Computed values

Crystal, Symmetry, Case, Functional, Remark, Calculated band gap [eV], observed
SiO₂, "P2₁2₁2₁, No. 19", +1.5% biaxial strain in the (100) plane, GGA-PBE, -, 5.46, unstrained SiO2 (phase not stated): band gap = 9.0 eV (300 K)
Pb₂AlPd₃I₂, "Imm2, No. 44", -, optB88-vdW, -, 0.00, -
Nb6CP5, P2/m, -, GGA-PBEsol, -, 0.00, -
epsilon-FeSi, "P2₁3, No. 198", "+1.6% uniaxial strain along [111], other dimensions held", HSE03, "doubtful: the step to a band edge, which was taken from another method's bands, may not hold here", 1.12, "unstrained FeSi (B20, P213): band gap = 0.06 eV (approximate value)"
PbTi₂Ba₃O₉, "Amm2, No. 38", -, HSEsol, -, 2.35, -
Hf2ZrTiN4, Cm, +1.5% biaxial strain in the (010) plane, GGA-PBE, -, 0.00, -
CaPb₂I₆, "P3m1, No. 156", -, rev-vdW-DF2, -, 2.32, -
SbB₂N₃, "Cmcm, No. 63", on the lattice of AlB2N3, TPSS, -, 0.00, -